DFT results

Formula & Symmetry & System & Method & Result \\
\hline
trigonal Ta$_{3}$Nb$_{2}$CrC$_{6}$ & P3m1, No. 156 & -4.5% strain along [1$\bar{1}$00], no Poisson relaxation & PET-OMat-S (machine-learned potential) & strain energy E$_{s}$ 37.63 meV per atom; stress along the uniaxial loading direction (positive for tension) -26.11 GPa \\
monoclinic Ca$_{2}$ZnNSb & P2$_{1}$/m, No. 11 & +0.5% equibiaxial strain in (100) & DFT (r2SCAN) & strain energy E$_{s}$ 0.337 meV per atom; average in-plane normal stress (+ tensile, − compressive) 0.562 GPa \\
Yb2AgAuIn4 & Amm2 & -3% uniaxial strain along [010] & MACE-MPA-0 (machine-learned potential) & strain energy E$_{s}$ 2.849 meV per atom; stress along the uniaxial loading direction (positive for tension) -1.132 GPa \\
orthorhombic In$_{2}$W$_{3}$O$_{12}$ & Pbcn, No. 60 & +1.5% equibiaxial strain in (001) & PET-OMAD-S (machine-learned potential) & strain energy E$_{s}$ 1.477 meV per atom; average in-plane normal stress (+ tensile, − compressive) 0.848 GPa \\